| Crystal | Space group | Theory | Result |
|---|---|---|---|
| cubic Mg2Ir6B | No. 225 | GGA-PBEsol | heat of formation -0.2 eV/atom |
| thortveitite-type In2Si2O7 | - | Boltzmann equation in the hybrid HSE06 | ratio of coherences' conductivity κC to total lattice thermal conductivity at 300 K (Boltzmann equation, HSE06) 2.91 %; ratio of κL along the most conductive direction to that along the least conductive at 300 K (Boltzmann transport, HSE06) 1.34; lowest directional lattice thermal conductivity at 300 K from the Boltzmann transport equation with HSE06 7.97 W/mK; mean relative phonon linewidth at 300 K (BTE, HSE06) 1.64 %; orientationally averaged κph at T = 300 K from the BTE with HSE06 force constants 9.06 W/mK; average lattice thermal conductivity at 300 K for a grain size of 20 nm (HSE06) 3.38 W/mK |
| ullmannite-type PdSbSe | - | Meep, on r2SCAN | polarization extinction ratio (PER) of the wire grid at 365 nm 30.7 dB; 365 nm transmittance as a wire-grid polarizer 67 % |
| orthorhombic Tb6Ni2Hg | No. 71 | r²SCAN | ratio of the second-largest to the largest principal plasma energy 0.99; planar-surface αs 41 %; light transmittance τv of a layer of thickness 10 nm under daylight illumination 29 %; −Re(ε)/Im(ε) at a wavelength of 250 nm 0.408; optical reflectivity at a wavelength of 250 nm 45 %; reflectance difference between polarizations at 250 nm 4 points |